Simulation summary

- Cu3Au-type Zr3In: r2SCAN, from the optical spectrum ħω_p (Drude) 3.74 eV
- CaTi2O4 (Cmcm, no. 63): r2SCAN, from the optical spectrum ħω_p (Drude) 2.01 eV
- SrNiAs2 (Cmcm): r2SCAN+rVV10, from the optical spectrum ħω_p (Drude) 3.84 eV
- SrPt6As2 (Pa-3, no. 205): r2SCAN, from the optical spectrum ħω_p (Drude) 1.85 eV
- Cu7Ag3 (P4/mmm, no. 123): r2SCAN+rVV10, from the optical spectrum ħω_p (Drude) 8.69 eV
- LaGaBiSb (C2221, no. 20): r2SCAN, from the optical spectrum ħω_p (Drude) 3.35 eV
- Nb3Mo5 (Im-3m, no. 229): r2SCAN, from the optical spectrum ħω_p (Drude) 7.74 eV
- Ti2AlN (P63/mmc): r2SCAN, from the optical spectrum ħω_p (Drude) 3.93 eV
- Mg3Au2Hg (P4/mmm): r2SCAN, from the optical spectrum ħω_p (Drude) 8.63 eV
- YMgO (Cmce, no. 64): r2SCAN, from the optical spectrum ħω_p (Drude) 2.35 eV
- HfZr2Bi3 (Cmcm, no. 63): r2SCAN, from the optical spectrum ħω_p (Drude) 2.22 eV
- Zr7N8 (P-1, no. 2): r2SCAN+rVV10, from the optical spectrum ħω_p (Drude) 4.54 eV
- Sc3ReO (C2/m, no. 12): r2SCAN, from the optical spectrum ħω_p (Drude) 2.54 eV
- Lu2AsTe (R-3m), wavelength: 633, thickness: 10: r2SCAN, from the optical spectrum ħω_p (Drude) 4.19 eV
- TiTa2C3 (P-3m1, no. 164): r2SCAN, from the optical spectrum ħω_p (Drude) 6.81 eV
- Dy2Fe3Ni (R-3m, no. 166), wavelength: 633, thickness: 10: r2SCAN, from the optical spectrum ħω_p (Drude) 3.49 eV